DFT results

1. H3O⁺-mediated Si–N hydrolysis in the SiN_x cluster model Si(NH2)(OH)2-N(SiH3)2 in aqueous acid, 3 further explicit waters, etchant at 1 mol/L, associative path: ωB97M-V/SMD//B3LYP-D4 (remark: this method missed its lab check; ωB97M-V's Si-N barriers are far below those from measured etch rates) Gibbs free energy barrier at 25 °C (largest rise from the reactants or any preceding minimum) 36.1 kJ mol⁻¹, log10 of the per-bond transition state theory rate in s⁻¹ at 25 °C in 1 M etchant 6.5, common logarithm of the per-bond second-order rate constant k_2 in L mol⁻¹ s⁻¹ (Eyring theory, 25 °C, infinite dilution) 7.5
2. acidic Si–N hydrolysis (cluster: Si(OH)3-NHBH2, model for: SiBN, etchant: aq. H3O⁺), 3 further explicit waters, etchant at 1 mol/L, associative path: LC-ωPBE-D3(BJ)/SMD//B3LYP-D4 (remark: this method missed its lab check; probably too high, as the hydronium must stay beside the bond; ωB97M-V's Si-N barriers are far below those from measured etch rates) Gibbs free energy barrier at 25 °C (largest rise from the reactants or any preceding minimum) 95.4 kJ mol⁻¹, log10 of the per-bond transition state theory rate in s⁻¹ at 25 °C in 1 M etchant -3.9
3. aqueous cleavage of the Si-Si bond of Si(OH)-Si under the dimer of a nine-atom cage cut from Si(100) and capped with H (a cluster model of silicon) by HF, 3 further explicit waters, etchant at 1 mol/L, associative path: LC-ωPBE-D3(BJ)/SMD//B3LYP-D4 (remark: this method missed its lab check) Gibbs free energy barrier at 25 °C (largest rise from the reactants or any preceding minimum) 93.8 kJ mol⁻¹, log10 of the per-bond transition state theory rate in s⁻¹ at 25 °C in 1 M etchant -3.6
4. cleavage of the Si–C bond in SiF3-CH3, a molecular model of low-k organosilicate glass, by aqueous HF, 2 further explicit waters, etchant at 1 mol/L, associative path: DLPNO-CCSD(T)/CBS//B3LYP-D4 plus ωB97M-V/SMD solvation (remark: this method missed its lab check) Gibbs free energy barrier at 25 °C (largest rise from the reactants or any preceding minimum) 153.4 kJ mol⁻¹, log10 of the per-bond transition state theory rate in s⁻¹ at 25 °C in 1 M etchant -14.1